DFT results

According to r2SCAN on HSE06 geometries, substitutional aluminum on the hafnium site next to substitutional aluminum on the zirconium site in ordered Hf0.5Zr0.5O2 (Pc, #7) (polar orthorhombic phase, Hf and Zr in alternate (001) planes, charge -1, spin 1/2, about C1 symmetry, nucleus: O with 1 Al at 1.95 Å, 1 Hf at 2.04 Å and 1 Zr at 2.17 Å, 2.46 Å from the atom with the most spin) (remark: this charge is never the stable one) has a CQ(¹⁷O) of -1.33 MHz and a Voronoi spin population of the atom of 0.131 electrons.
At the r2SCAN on HSE06 geometries level, Sr on Hf's site next to Ta on Hf's site in HfO2 (Pca21) (charge -2, spin 1/2, about C1 symmetry, nucleus: O with 3 Hf at 2.12 to 2.28 Å and 1 Ta at 2.15 Å, 2.15 Å from the atom with the most spin) (remark: the electron may be partly the host's own) shows a CQ(¹⁷O) of -1.08 MHz and a Voronoi spin population of the atom of 0.038 electrons.
At the r2SCAN on HSE06 geometries level, substitutional aluminum on the gallium site next to substitutional lithium on the gallium site in beta-Ga2O3 (charge +1, spin 3/2, on the Ga site with 4 O at a mean 1.84 Å and the Ga site with 6 O at a mean 2.00 Å, about C1 symmetry, nucleus: O with 2 Ga at 1.89 to 2.01 Å and 1 Li at 1.93 Å, 3.05 Å from the atom with the most spin) (remark: the ground state is unsure) shows a CQ(¹⁷O) of -10.7 MHz and a Voronoi spin population of the atom of 0.747 electrons.
According to r2SCAN on HSE06 geometries, substitutional fluorine on the oxygen site next to substitutional fluorine on the oxygen site in α-Al2O3 (R-3c, #167) (charge -1, spin 1/2, about C1 symmetry, nucleus: O with 4 Al at 1.84 to 2.07 Å, 2.98 Å from the atom with the most spin) (remark: this charge is never the stable one) has a CQ(¹⁷O) of 3.00 MHz and a Voronoi spin population of the atom of 0.071 electrons.
According to r2SCAN on HSE06 geometries, substitutional cobalt on the germanium site in rutile GeO2 (P42/mnm, #136) (charge -2, spin 3/2, about D2h symmetry, nucleus: O with 3 Ge at 1.86 to 1.90 Å, 4.38 Å from the atom with the most spin, mean of 2 alike) has a CQ(¹⁷O) of 7.38 MHz and a Voronoi spin population of the atom of 0.003 electrons.
At the r2SCAN on HSE06 geometries level, C on O's site next to Ti on In's site in bixbyite In2O3 (Ia-3) (charge +2, spin 1/2, on the In site with 6 O at a mean 2.19 Å, about C1 symmetry, nucleus: O with 1 C at 1.37 Å and 1 Ti at 2.00 Å, 1.37 Å from the atom with the most spin) shows a CQ(¹⁷O) of -5.64 MHz and a Voronoi spin population of the atom of 0.171 electrons.
According to DD-PBE0 on HSE06 geometries, substitutional niobium on the zirconium site next to substitutional strontium on the zirconium site in monoclinic O2Zr (charge -2, spin 1/2, about C1 symmetry, nucleus: O with 1 Zr at 1.99 Å, 1 Nb at 2.01 Å and 1 Sr at 2.44 Å, 2.01 Å from the atom with the most spin) (remark: the sign means little, as η is near 1) has a CQ(¹⁷O) of 1.86 MHz.
At the r2SCAN on HSE06 geometries level, substitutional nickel on the yttrium site in cubic O3Y2 (charge -2, spin 1/2, on the Y site with 6 O at a mean 2.28 Å, about C1 symmetry, nucleus: O with 4 Y at 2.25 to 2.31 Å, 3.64 Å from the atom with the most spin) shows a CQ(¹⁷O) of -0.82 MHz and a Voronoi spin population of the atom of -0.012 electrons.
According to r2SCAN on HSE06 geometries, substitutional technetium on the zinc site in wurtzite OZn (P63mc, #186) (charge +2, spin 1/2, about Cs symmetry, nucleus: O with 3 Zn at 2.02 Å and 1 Tc at 2.09 Å, 2.09 Å from the atom with the most spin) (remark: the ground state is unsure) has a CQ(¹⁷O) of -1.88 MHz and a Voronoi spin population of the atom of 0.033 electrons.
According to r2SCAN on HSE06 geometries, Ga on Mg's site next to Ti on Mg's site in MgO (Fm-3m) (charge 0, spin 1/2, about C2v symmetry, nucleus: O with 4 Mg at 1.90 to 2.15 Å and 1 Ti at 2.05 Å, 2.05 Å from the atom with the most spin, mean of 2 alike) (remark: this charge is never the stable one) has a CQ(¹⁷O) of 2.94 MHz and a Voronoi spin population of the atom of 0.007 electrons.
According to r2SCAN on HSE06 geometries, substitutional phosphorus on the silicon site next to substitutional yttrium on the zirconium site in zircon (O4SiZr) (charge +1, spin 1/2, about Cs symmetry, nucleus: O with 1 Si at 1.69 Å, 1 Zr at 2.28 Å and 1 Y at 2.50 Å, with the most spin) has a CQ(¹⁷O) of -6.87 MHz and a Voronoi spin population of the atom of 0.471 electrons.
At the r2SCAN on HSE06 geometries level, substitutional silver on the titanium site in antiferrodistortive O3SrTi (charge -2, spin 1/2, about Ci symmetry, nucleus: O with 1 Ti at 1.84 Å, 1 Ag at 2.07 Å and 4 Sr at 2.61 to 2.94 Å, 2.07 Å from the atom with the most spin, mean of 2 alike) (remark: some of the distortion may be the host's own) shows a CQ(¹⁷O) of -3.33 MHz and a Voronoi spin population of the atom of 0.123 electrons.
At the DD-PBE0 on HSE06 geometries level, substitutional platinum on the titanium site in rutile O2Ti (charge +1, spin 1/2, about C1 symmetry, nucleus: O with 3 Ti at 1.92 to 2.05 Å, 2.77 Å from the atom with the most spin) (remark: the sign means little, as η is near 1) shows a CQ(¹⁷O) of 1.28 MHz.
At the r2SCAN on HSE06 geometries level, substitutional boron on the silicon site next to an interstitial hydrogen atom in hafnon (HfO4Si) (charge -1, spin 1/2, about C1 symmetry, nucleus: O with 1 Si at 1.65 Å and 2 Hf at 2.10 to 2.12 Å, 2.61 Å from the atom with the most spin) (remark: this charge is never the stable one) shows a CQ(¹⁷O) of -2.30 MHz and a Voronoi spin population of the atom of 0.059 electrons.
According to r2SCAN on HSE06 geometries, substitutional zinc on the lanthanum site in hexagonal La2O3 (charge +1, spin 1, about Cs symmetry, nucleus: O with 5 La at 2.70 to 2.78 Å and 4 O at 2.95 to 3.11 Å, with the most spin, mean of 2 alike) (remark: a lower, rearranged state exists) has a CQ(¹⁷O) of -14.1 MHz and a Voronoi spin population of the atom of 0.789 electrons.